Calculated properties

- alpha-cristobalite SiO$_{2}$ (101) surface carrying 4.9 × 10¹⁴ single silanols/cm², band of the skeletal bend at CH bonded to two C and Ru (mixed with the bend of CH bonded to two C and Ru; skeletal bend at Ru bonded to five C and two O; the higher in wavenumber of 2 such; one mode per cell) at the reacting site before the step O-Ru(EtCp)* + N2H4 → O-Ru(NHNH2)* + EtCpH (earlier: Ru(EtCp)(dmpd) binds at O-H and loses dmpd as Hdmpd; dmpd = 2,4-dimethylpentadienyl), supercell cross-section 1.6 nm²: r2SCAN+rVV10 relative contribution of the named vibration to the band 34 %